Within PET-OMat-S (machine-learned potential), Rh3Ir in Pm-3m (remark: without LO-TO splitting) is found to have a highest phonon wavenumber at q = 0 (without LO–TO splitting) of 214 cm-1.